Calculated properties

1. the gas-phase ion-pair formation e⁻ + Mo(NtBu)Br2 → MoBr2⁻ + NtBu⁺ (rearranged) + e⁻: ωB97M-V//ωB97X-D3(BJ) (remark: not checked against measurements) thermochemical onset at 0 K 8.20 eV
2. gas-phase dissociative ionization e⁻ + HfEt(NMe2)3 → HfEt(NMe2)2 + NMe2⁺ + 2 e⁻: r2SCAN-D4//ωB97X-D3(BJ) (remark: not checked against measurements; a ground state's spin is unsure; the ion is taken intact, though it has a lower isomer) thermochemical onset at 0 K 12.56 eV
3. the gas-phase dissociative ionization e⁻ + HfI(NMe2)3 → HfI(NMe2)2 + NMe2⁺ + 2 e⁻: ωB97M-V//ωB97X-D3(BJ) (remark: not checked against measurements; a ground state's spin is unsure; the ion is taken intact, though it has a lower isomer) thermochemical onset at 0 K 13.12 eV
4. the gas-phase dissociative electron attachment e⁻ + CFI2 → CFI⁻ + I: CCSD(T)//ωB97X-D3(BJ) (remark: not checked against measurements) thermochemical onset at 0 K -0.19 eV
5. electron-impact dissociative attachment of WO(NH2) gas forming W(NH2) and O⁻: ωB97M-V//ωB97X-D3(BJ) (remark: not checked against measurements; a ground state's spin is unsure) thermochemical onset at 0 K 5.72 eV
6. gas-phase DEA reaction SnH3(NH2) + e⁻ → SnH2(NH2)⁻ + H: ωB97M-V//ωB97X-D3(BJ) (remark: not checked against measurements) thermochemical onset at 0 K 1.31 eV
7. gas-phase DEA reaction SOF4 + e⁻ → SOF3⁻ + F: B2GP-PLYP-D3(BJ)//ωB97X-D3(BJ) (remark: not checked against measurements) thermochemical onset at 0 K -0.76 eV
8. the gas-phase dissociative electron attachment e⁻ + RuCpCl(CO)2 → RuCp(CO)2⁻ + Cl: r2SCAN-D4//ωB97X-D3(BJ) (remark: not checked against measurements) thermochemical onset at 0 K 1.46 eV